DFT results

wurtzite GaN (P6_3mc), defect pair of calcium incorporated on the gallium sublattice and an interstitial lithium atom, charge +1, spin 1/2, about Cs symmetry, nucleus: Li with 3 N at 1.95 to 2.01 Å, 5 Ga at 2.34 to 2.47 Å and 1 Ca at 2.47 Å, part of the defect, 4.57 Å from the atom with the most spin; r2SCAN on HSE06 geometries; isotropic ⁷Li hyperfine coupling a -0.47 MHz; axial ⁷Li hyperfine coupling b (A∥ = a + 2b) 0.31 MHz; quadrupole coupling eQVzz/h of ⁷Li -0.17 MHz; net spin on the atom (in its Voronoi cell) -0.001 electrons
cubic Cu (Fm-3m), As randomly substituted for Cu, 12.0 for every 100 atomic sites of the perfect crystal; GGA-PBEsol; typical distance from As to the nearest As 2.94 Å; typical distance from As to the nearest Cu 2.46 Å; typical distance from Cu to the nearest Cu 2.50 Å